crystal & symmetry & functional & remark & undoped Seebeck coefficient (600 K) [μV/K] & undoped Seebeck coefficient (900 K) [μV/K] \\
\hline
Ag$_{2}$Y$_{2}$Te$_{3}$Se & Cm, #8 & r²SCAN + spin-orbit coupling & The undoped crystal's own electrons and holes change the coefficient by 10 μV/K or more up to 10¹⁸ per cm³ at 900 K, and the second set's often at heavier doping and lower temperature too. Those values hang on the gap, and on giving electrons and holes the same relaxation time. r2SCAN usually makes a gap too narrow. HSE06 gives these bands a gap of 1.23 eV & 121 & 56 \\